First-principles data

formula & symmetry & functional & result & measured \\
\hline
triclinic Cu1 Ni3 O7 & P-1, no. 2 & r2SCAN & formation energy -0.82 eV/atom & - \\
B3 magnesium selenide & - & PBEsol & cell volume per atom 26.2 Å³/atom & - \\
orthorhombic strontium titanate (SrTiO3) & Ima2, no. 46 & r2SCAN & calculated smallest direct gap 2.40 eV & SrTiO3 (cubic perovskite, Pm-3m): smallest direct gap 3.75 eV (Γ-Γ) \\
rhombohedral ordered Mg0.5Cd0.5O & R-3m, no. 166 & r2SCAN & cell volume per atom 11.2 Å³/atom & - \\
tetragonal Al4 Sb3 Te1 & I-42m, no. 121 & r2SCAN & total magnetic moment per atom 0.00 Bohr magnetons per atom & - \\
monoclinic Cu3 S2 Tl1 & C2/m, no. 12 & r2SCAN & theoretical density 7.07 g cm⁻³; decomposition energy ΔE_d (compound minus competing phases) 9 meV/atom; cohesion energy 3.57 eV/atom & - \\
orthorhombic C2 Ga5 Ge1 Ta10(101) surface & Amm2, no. 38 & r2SCAN & surface energy per unit area 2.41 J/m^2 & - \\
GaSCl & P213 & DD-RSH-CAM with spin-orbit coupling & calculated smallest vertical gap relative to the band gap E_g, both from DD-RSH-CAM 0.00 eV & - \\